First-principles data

Calculations on LaAl4 (space group I4/mmm, #139) (on the lattice of SrAl4) with DFT-PBE yield an electronic DOS in a window of about ±0.2 eV centered on the Fermi energy of 0.529 states/eV per atom, an intraband plasma frequency ωp (isotropic average) of 4.873 eV, an ab-plane unscreened plasma frequency of 4.739 eV, an intraband plasma energy for polarisation parallel to the c axis of 5.130 eV, a direction-averaged resistivity scaling figure of merit (ρ0λ) of 13.63 10⁻¹⁶ Ω m² and a ρλ figure of merit for basal-plane transport of 15.59 10⁻¹⁶ Ω m². Calculations on Ta3Sn (space group Pm-3n) (+2.4% biaxial strain in the (001) plane, other dimensions held) with DFT-r2SCAN yield an electronic DOS in a window of about ±0.2 eV centered on the Fermi energy of 1.007 states/eV per atom. Calculations on ZrCuPb2 (space group P4/nmm) (on the lattice of ZrCuSn2) with DFT-r2SCAN yield an electronic DOS in a window of about ±0.2 eV centered on the Fermi energy of 0.459 states/eV per atom. With DFT-r2SCAN, we obtain for AgAl (space group Cmmm, #65) an electronic DOS in a window of about ±0.2 eV centered on the Fermi energy of 0.244 states/eV per atom and an average Fermi velocity of 10.85 10⁵ m/s. Calculations on ZrNbC2 (space group R-3m) with r2SCAN+SOC yield an electronic DOS in a window of about ±0.2 eV centered on the Fermi energy of 0.308 states/eV per atom and an average Fermi velocity of 6.571 10⁵ m/s. Calculations on ordered HfVSi1.5Ge0.5 (space group Pm, #6) (on the lattice of Ti2V2Si3Ge) with DFT-PBE yield an electronic DOS in a window of about ±0.2 eV centered on the Fermi energy of 0.530 states/eV per atom. Calculations on Fe2Pt2PdNi (space group Cm, #8) (+2.4% uniaxial strain along [100]) with DFT (LDA) yield an electronic DOS in a window of about ±0.2 eV centered on the Fermi energy of 0.960 states/eV per atom, a spin polarization near the Fermi level of -43.20 %, a maximum spin magnetic moment on a single atom of 2.785 Bohr magnetons, an E_strained − E_unstrained of 5.196 meV atom⁻¹ and a σ (uniaxial, tension positive) of 5.413 GPa. With RPBE, we obtain for CoCuIn (space group P3m1) an electronic DOS in a window of about ±0.2 eV centered on the Fermi energy of 0.925 states/eV per atom, an average Fermi velocity of 2.880 10⁵ m/s, a spin polarization near the Fermi level of -55.61 % and a maximum spin magnetic moment on a single atom of 1.250 Bohr magnetons. With DFT-PBE, we obtain for ordered In0.6Al0.4P0.2Sb0.8 (space group R3m, #160) an electronic DOS in a window of about ±0.2 eV centered on the Fermi energy of 0.046 states/eV per atom. Calculations on Ag2InN2I (space group I-4m2, #119) (+1.5% biaxial strain in the (001) plane) with DFT-PBE yield an electronic DOS in a window of about ±0.2 eV centered on the Fermi energy of 0.349 states/eV per atom. Calculations on GaVS2Se2 (space group P-6m2, #187) with DFT-PBE yield an electronic DOS in a window of about ±0.2 eV centered on the Fermi energy of 0.688 states/eV per atom, a spin polarization near the Fermi level of -34.67 % and a maximum spin magnetic moment on a single atom of 0.906 Bohr magnetons. With DFT-r2SCAN, we obtain for LuInAl2As4 (space group P4/mmm, #123) an electronic DOS in a window of about ±0.2 eV centered on the Fermi energy of 0.286 states/eV per atom. With DFT-PBE, we obtain for ordered Sn0.5Ge0.25Si0.25 (space group Cm, #8) an electronic DOS in a window of about ±0.2 eV centered on the Fermi energy of 0.370 states/eV per atom and an average Fermi velocity of 9.315 10⁵ m/s. Calculations on cubic perovskite BaNbO3 (space group Pm-3m) (-0.75% uniaxial strain along [110]) with DFT-r2SCAN yield an electronic DOS in a window of about ±0.2 eV centered on the Fermi energy of 0.249 states/eV per atom, an E_strained − E_unstrained of 0.568 meV atom⁻¹ and a σ (uniaxial, tension positive) of -1.785 GPa. Calculations on NbSSe (space group P-3m1) (on the lattice of MoSSe) with DFT (LDA) yield an electronic DOS in a window of about ±0.2 eV centered on the Fermi energy of 0.838 states/eV per atom. Calculations on Ti3Nb2N5 (space group R-3m, #166) with rSCAN yield an electronic DOS in a window of about ±0.2 eV centered on the Fermi energy of 0.411 states/eV per atom.